Crystal	System	Functional	Remark	E_pot − E_pot(slab at rest, projectile at ∞) [eV]
rearranged form of amorphous SiO2 with F	one impact of a neutral 25 eV Cl atom, incident along the normal, on a line that passes 0.56 Å from F 1.4 Å below the top and 0.92 Å from Si 2.3 Å below the top, slab at 0 K, at the moment of the greatest force on the projectile	RPBE on r2SCAN geometries	not checked against measurements; one trajectory, not a mean; a learned potential made the glass	8.92